Q: What does DFT-PBE give for cubic sodium lead iodide NaPbI3 (Pm-3m, #221)?
A: The E_form is -0.82 eV/atom.